{"compound": "Nb2CuCS2", "space_group": "P3m1", "system": "neutral S interstitial, 24-atom cell, from the pure elements", "method": "PBEsol", "defect formation energy [eV]": 2.74}
{"compound": "Hf2PtS6", "space_group": "P-3m1", "system": "neutral Hf vacancy, 36-atom cell, from the pure elements", "method": "OFR2", "remark": "doubtful: it includes the strain energy of another functional's geometry", "defect formation energy [eV]": 9.13}
{"compound": "orthorhombic ordered Si0.5Sn0.5", "space_group": "Pmm2", "system": "neutral interstitial oxygen atom, 24-atom cell, Si-rich", "method": "HSE06", "remark": "doubtful: it includes the strain energy of another functional's geometry", "defect formation energy [eV]": -3.52}
{"compound": "trigonal Ba2SrBr6", "space_group": "P31m", "system": "neutral barium self-interstitial, 27-atom cell, from the pure elements", "method": "SevenNet-0 (machine-learned potential)", "defect formation energy [eV]": -0.05}
{"compound": "orthorhombic MgScPt4Si2", "space_group": "Amm2", "system": "neutral antisite magnesium on the silicon sublattice (9-fold site), 24-atom cell, from the pure elements", "method": "r2SCAN+SOC", "remark": "doubtful: it includes the strain energy of another functional's geometry", "defect formation energy [eV]": 0.81}
{"compound": "orthorhombic CdSnGe2O7", "space_group": "Imma", "system": "neutral antisite tin on the cadmium sublattice, 44-atom cell, from the pure elements", "method": "SCAN", "remark": "doubtful: it includes the strain energy of another functional's geometry", "defect formation energy [eV]": 1.36}
{"compound": "trigonal ordered In0.25Ga0.75Te0.75S0.25", "space_group": "P3m1", "system": "neutral tellurium vacancy (site 2 of 3), 32-atom cell, from the pure elements", "method": "r2SCAN+D3(BJ)", "remark": "doubtful: it includes the strain energy of another functional's geometry", "defect formation energy [eV]": 2.93}
{"compound": "monoclinic Ga6Al2NP7", "space_group": "Pm", "system": "neutral gallium vacancy (site 2 of 6), 32-atom cell, from the pure elements", "method": "SG4", "remark": "doubtful: it includes the strain energy of another functional's geometry", "defect formation energy [eV]": 4.31}
{"compound": "monoclinic ordered Sr2PCl0.5Br0.5", "space_group": "P2/m", "system": "neutral interstitial lithium atom, 32-atom cell, from the pure elements", "method": "LDA", "remark": "doubtful: it includes the strain energy of another functional's geometry", "defect formation energy [eV]": 0.58}
{"compound": "Nb2VMo", "space_group": "Fm-3m", "system": "neutral Mo-on-V antisite, 32-atom cell, from the pure elements", "method": "OFR2", "remark": "doubtful: it includes the strain energy of another functional's geometry", "defect formation energy [eV]": -0.45}
{"compound": "tetragonal CSi7", "space_group": "P-4m2", "system": "neutral carbon vacancy, 32-atom cell, C-rich", "method": "optB88-vdW", "remark": "doubtful: it includes the strain energy of another functional's geometry", "defect formation energy [eV]": 0.81}
{"compound": "orthorhombic Y2ScN3", "space_group": "Cmc2_1", "system": "neutral interstitial hydrogen atom, 36-atom cell, from the pure elements", "method": "PBEsol", "defect formation energy [eV]": 0.75}
{"compound": "ZrFe5Ga7", "space_group": "C2", "system": "neutral Ga vacancy (next to 4 Fe and 6 Ga), 26-atom cell, from the pure elements", "method": "PBEsol", "remark": "doubtful: it relaxed to a cell whose proportions differ from the given one's by over 8%", "defect formation energy [eV]": 1.38}
{"compound": "tetragonal Ti4Zn", "space_group": "I4/mmm", "system": "neutral titanium vacancy (next to 8 Ti and 4 Zn), 25-atom cell, Ti-rich", "method": "HSE06", "remark": "doubtful: it includes the strain energy of another functional's geometry", "defect formation energy [eV]": 1.97}
{"compound": "trigonal Zr3SSe5", "space_group": "P3m1", "system": "neutral sulfur vacancy, 36-atom cell, from the pure elements", "method": "N12", "remark": "doubtful: it includes the strain energy of another functional's geometry", "defect formation energy [eV]": 3.60}
{"compound": "trigonal Cd4Hg2S5Se", "space_group": "P3m1", "system": "neutral cadmium vacancy (site 4 of 4), 36-atom cell, from the pure elements", "method": "PBEsol", "defect formation energy [eV]": 3.67}
{"compound": "hexagonal NbMo3C2N2", "space_group": "P-6m2", "system": "neutral nitrogen vacancy, 32-atom cell, from the pure elements", "method": "PBEsol", "defect formation energy [eV]": 3.32}
{"compound": "cubic ZnGaBi", "space_group": "F-43m", "system": "neutral interstitial hydrogen atom, 24-atom cell, from the pure elements", "method": "PBEsol", "remark": "doubtful", "defect formation energy [eV]": 0.65}
{"compound": "trigonal NaCrSe2", "space_group": "P-3m1", "system": "neutral selenium self-interstitial, 36-atom cell, from the pure elements", "method": "r2SCAN+rVV10", "defect formation energy [eV]": 2.17}
{"compound": "Ga2AlSb3", "space_group": "P63mc", "system": "neutral Sb vacancy (next to 3 Al and 1 Ga), 36-atom cell, from the pure elements", "method": "r2SCAN", "defect formation energy [eV]": 3.79}
{"compound": "In8Te4Se3S", "space_group": "Pm", "system": "neutral Te vacancy (site 1 of 4), 32-atom cell, from the pure elements", "method": "r2SCAN+D3(BJ)", "defect formation energy [eV]": 2.15}
{"compound": "trigonal SnGe4Si7", "space_group": "P3m1", "system": "neutral tin self-interstitial, 36-atom cell, from the pure elements", "method": "LDA", "remark": "doubtful: it includes the strain energy of another functional's geometry", "defect formation energy [eV]": 2.52}
{"compound": "BaPtSn3", "space_group": "I4mm", "system": "neutral Pt vacancy, 25-atom cell, from the pure elements", "method": "HSE06", "remark": "doubtful: it includes the strain energy of another functional's geometry", "defect formation energy [eV]": 2.49}
{"compound": "tetragonal BaFeCoP2", "space_group": "I-4m2", "system": "neutral antisite iron on the cobalt sublattice, 25-atom cell, from the pure elements", "method": "SevenNet-l3i5 (machine-learned potential)", "defect formation energy [eV]": -0.15}
{"compound": "In2Ga2AsSb3", "space_group": "Amm2", "system": "neutral In-on-As antisite, 32-atom cell, from the pure elements", "method": "r2SCAN", "defect formation energy [eV]": 1.43}
{"compound": "orthorhombic CaMg3O4", "space_group": "Pmmm", "system": "neutral oxygen self-interstitial, 32-atom cell, from the pure elements", "method": "LDA", "remark": "doubtful: it includes the strain energy of another functional's geometry", "defect formation energy [eV]": 0.07}
{"compound": "Si4GeSn3", "space_group": "Pmm2", "system": "neutral Ge vacancy, 32-atom cell, from the pure elements", "method": "vdW-DF3-opt1", "remark": "doubtful: it includes the strain energy of another functional's geometry", "defect formation energy [eV]": 1.63}
{"compound": "rhombohedral YCuF6", "space_group": "R-3", "system": "neutral interstitial oxygen atom, 32-atom cell, from the pure elements", "method": "LDA", "remark": "doubtful: it includes the strain energy of another functional's geometry", "defect formation energy [eV]": 1.63}
{"compound": "rhombohedral Ca2BiTaO6", "space_group": "R-3", "system": "neutral calcium vacancy, 30-atom cell, from the pure elements", "method": "r2SCAN", "defect formation energy [eV]": 7.25}
{"compound": "trigonal YAlSi2", "space_group": "P-3m1", "system": "neutral silicon vacancy (3-fold site), 32-atom cell, from the pure elements", "method": "MS-B86bl", "remark": "doubtful", "defect formation energy [eV]": -0.33}
{"compound": "cubic copper trifluoride (CuF3)", "space_group": "Im-3", "system": "neutral fluorine self-interstitial, 32-atom cell, F-rich", "method": "PET-MAD-S 1.6 (machine-learned potential)", "remark": "doubtful: the cells may differ in a second way, such as a distortion that only some of them made, so their differences needn't come from the stated change", "defect formation energy [eV]": 1.62}
{"compound": "monoclinic Cs2BaSn2S4", "space_group": "C2/m", "system": "neutral sulfur vacancy (6-fold site), 27-atom cell, from the pure elements", "method": "PET-OMAD-S (machine-learned potential)", "defect formation energy [eV]": 2.17}